Computed values

With rev-vdW-DF2 in Quantum ESPRESSO on VASP's geometries, we obtain for a parallel bilayer of PtS2 on H-MoTe2 midway between AbA BcA and AbA CaB stacking (registry given bottom first, anions in caps, strained to a shared lattice constant a) (remark: not checked against measurements; sensitive to the choice of valence shells) an energy change on going from AbA BcA to this stacking of 33.06 meV per unit cell.
With r2SCAN+rVV10, we obtain for a parallel bilayer of ZrS2 on H-MoTe2 with its upper layer shifted 7/12 of the cell's long diagonal from AbA AbC stacking (sites lettered from the bottom, anions in capitals, strained to a common lattice, AbA BcA is at 1/3) (remark: not checked against measurements; rough, as the gap is nearly or fully closed) an energy change on going from AbA BcA to this stacking of 31.40 meV per unit cell, a d_int (distance between the layers' facing atomic planes) of 3.408 Å and an out-of-plane potential difference (top minus bottom, in vacuum) of -262.2 mV.
With DFT (LDA), we obtain for a parallel bilayer of SnS2 on H-MoTe2 in AbA CaB stacking (registry given bottom first, anions in caps, strained to a shared lattice constant a) (remark: not checked against measurements; rough, as the gap is nearly or fully closed) an energy change on going from AbA BcA to this stacking of 46.03 meV per unit cell, a d_int (distance between the layers' facing atomic planes) of 3.152 Å, an out-of-plane potential difference (top minus bottom, in vacuum) of -135.2 mV, an interlayer shear frequency ωS in the rigid-layer model of 13.5 cm-1 and an interlayer breathing frequency ωLB in the rigid-layer model of 26.6 cm-1.
With DFT (LDA), we obtain for a bilayer of PtSSe (S-Pt-Se from the bottom) on H-MoTe2 in AbA AbC stacking (registry given bottom first, anions in caps, strained to a shared lattice constant a) (remark: not checked against measurements) an energy change on going from AbA BcA to this stacking of 138.44 meV per unit cell, a d_int (distance between the layers' facing atomic planes) of 3.852 Å and an out-of-plane potential difference (top minus bottom, in vacuum) of 489.3 mV.